Pt3AlO2 (P-3m1), (01-11) surface | r2SCAN meta-GGA | surface energy 1.66 J m-2
Nb4V3Mn11(10-12) (P-3m1, No. 164) | DFT (PBEsol) | surface energy 3.25 J m-2
HfHO(106) (P-4m2, No. 115) | r2SCAN meta-GGA | surface energy 1.22 J m-2
Na3FeAs2(110) (Ibam, No. 72) | r2SCAN meta-GGA | surface energy 0.49 J m-2
Ti3V2Os3 (R-3m), (01-12) surface | r2SCAN meta-GGA | surface energy 3.10 J m-2
SbAsS3(001) (Pnma, No. 62) | r2SCAN+rVV10 | surface energy 0.19 J m-2
palladium(II) disulfate(100) (I4/m, No. 87) | r2SCAN+rVV10 | surface energy 0.09 J m-2
Co5Ni (P-3m1), (10-10) surface | r2SCAN meta-GGA | surface energy 2.61 J m-2